Calculated properties

bare Rh(111) surface, surface Rh atom (bonded to 9 Rh, and to S of the adsorbate; 0.1 Å above the adsorbate-free surface's top heavy atom; one of 2 alike) beside intact adsorbed BuSH, surface coverage 1.01 nm⁻² by r2SCAN+rVV10 (remark: at best metastable, as a reacted form is lower) → Rh-Rh bond length (min) 2.65 Å, maximum Rh–Rh bond length 2.76 Å, Rh–S bond length to the adsorbate 2.25 Å